Simulation summary

We ran HSE06-D3(BJ)//r2SCAN+rVV10 on the reaction O-H* + Ru(EtCp)2 → O-Ru(EtCp)* + EtCpH (Ru(EtCp)2 = bis(ethylcyclopentadienyl)ruthenium) at a full inhibitor layer of bis(dimethylamino)dimethylsilane (bound by SiMe2(NMe2)2 + H* → SiC4H12N* + C2H7N; 2.0 per nm²), less one molecule per cell, on a-TiO2 with a surface OH coverage of 4.1 per nm² (1.46 nm² cell) (remark: not checked against measurements; one patch of a glass that a learned potential made) and found that its reaction energy (from the separated reactants to the adsorbed products) is 0.16 eV and its reaction energy (from the separated reactants to the separated products) is 1.57 eV. When the surface reaction CH3NHC_ads → CH3NC_ads + H_ads on single-crystal Ir(111) is calculated with RPBE//rev-vdW-DF2 (remark: not checked against measurements), the reaction energy (each species adsorbed separately) is 0.17 eV. When the etch step (*Si)2(*SiH)SiH + Br2(g) → (*Si)2(*SiH)SiBr + HBr(g) (Br2 replacing H) on mono-H-terminated Si(100)-(2×1) (one H bonded to each dimer atom) (1.18 nm² cell) is calculated with HSE06-D3(BJ)//r2SCAN+rVV10 (remark: not checked against measurements; other bonds change too), the reaction energy (from the separated reactants to the separated products) is -2.02 eV, the reaction energy (from the separated reactants to the adsorbed products, before desorption) is -2.28 eV and the desorption energy of the gaseous product is 0.26 eV. We ran r2SCAN+rVV10 on the reaction [C5H4N]* + HfCp2Me2 → Me* + [C5H4N]Hf(C5H5)2Me* (HfCp2Me2 = bis(cyclopentadienyl)dimethylhafnium) at a full inhibitor layer of pyridine (bound by pyridine → C5H4N* + ½ H2; 4.7 per nm²), less one molecule per cell, on bare W(110) (1.48 nm² cell) (remark: not checked against measurements) and found that its reaction energy (from the separated reactants to the adsorbed products) is -0.57 eV. When the reaction Sc(CH3NC(CH3)NCH2)(Me-amd)* → Sc(Me-amd)* + CH3NC(CH3)NCH2* on Al/Sc-terminated Al3Sc(111) (Me-amd: N,N'-dimethylacetamidinate) is calculated with r2SCAN+rVV10//rev-vdW-DF2 (remark: this method puts whole depositions too far uphill), the reaction energy (each species adsorbed separately) is 0.42 eV. We ran rev-vdW-DF2//r2SCAN+rVV10 on the reaction O-H* + Ru(tmm)(CO)3 → O-Ru(CO)3(tmm·H)* (Ru(tmm)(CO)3 = tricarbonyl(trimethylenemethane)ruthenium) at a full inhibitor layer of acetylacetone (enol) (bound by Hacac + OH* → C5H7O2* + H2O; 3.3 per nm²) on a-HfO2 with a surface OH coverage of 6.7 per nm² (1.19 nm² cell) (remark: not checked against measurements; a surface atom is drawn up, over an unknown barrier; one patch of a glass that a learned potential made) and found that its reaction energy (from the separated reactants to the adsorbed products) is 1.83 eV. When the reaction Ti(CH3)Cl3* + Si* → Ti(CH3)Cl2* + SiCl* on Si-terminated C49-TiSi2(021) (axes a < c < b) is calculated with optB88-vdW//rev-vdW-DF2 (remark: this method puts whole depositions too far uphill; the surface itself rearranges), the reaction energy (each species adsorbed separately) is -1.05 eV. When the etch step (*Ge)SiCl3 + *Ge-Cl → *Ge-*Ge + SiCl4(g), where the two that stay were already bonded before the step (SiCl4 leaving, with a neighbour's Cl; once the site has reacted with 2 HCl) on Cl-terminated Si0.5Ge0.5(100)-(2×1) with one Cl per dimer atom (at the Si that starts bonded to Cl at 2.03, Cl at 2.03, Cl at 2.04 and Ge at 2.43 Å, whose 2.43 Å bond breaks, 1.22 nm² cell) is calculated with HSE06-D3(BJ)//r2SCAN+rVV10 (remark: r2SCAN+rVV10 missed its lab check on desorption; includes the strain of a crowded layer; may include the relief of strain in an etched pit; one random arrangement of the alloy), the reaction energy (to the separated products) is 0.98 eV.